Calculated properties

r²SCAN gives Cd4SO3 [P-43m, #215] a heat of formation of -1.03 eV atom⁻¹.
HSE predicts that BeZn3Se3Te [R3m] has a heat of formation of -0.74 eV atom⁻¹.
AM05 gives CaCuGa2Si [Imm2, #44] (remark: doubtful: it includes the strain energy of another functional's geometry) a heat of formation of -0.39 eV atom⁻¹.
SG4 gives V3TaRu2 [P4/mmm, #123] a heat of formation of -0.20 eV atom⁻¹.